Simulation summary

Formula	Case	Theory	Remark	Result
clean ruthenium (0001) surface	reaction iPrOH → OiPr* + H* (by O-H scission; iPrOH = isopropanol), slab cell with a surface area of 1.01 nm²	optB88-vdW//r2SCAN+rVV10	not checked against measurements	adsorbed-product state energy with respect to the isolated reactants -1.68 eV
loss of one Cl atom from adsorbed MoCl$_{5}$ to the Mo(110) surface, leaving MoCl$_{4}$* and Cl*, at a chlorine precoverage of 8.0 atoms per nm²	lateral cell area: 1.12 nm²	RPBE//rev-vdW-DF2	this method puts whole depositions too far uphill; the layer rearranges into a higher form than its reference, and a lower one may exist; an adsorbed state may be short-lived	reaction energy relative to isolated adsorbed species, without coadsorbate interactions 1.48 eV